| compound | space group | case | functional | distance from the Er atom to its nearest neighbour, C (charge +5) [Å] | displacement of the Er atom from the lattice site (charge +5) [Å] | distance from the Er atom to its nearest neighbour, C (charge +4) [Å] | displacement of the Er atom from the lattice site (charge +4) [Å] | distance from the Er atom to its nearest neighbour, Si (charge +3) [Å] | displacement of the Er atom from the lattice site (charge +3) [Å] |
|---|---|---|---|---|---|---|---|---|---|
| 4H-SiC | P63mc | Er on the C site, 2a site, CN = 4 (Si), d_avg = 1.89 Å | DFT-HSE06 | 2.47 | 1.03 | 2.46 | 1.02 | 2.35 | 1.02 |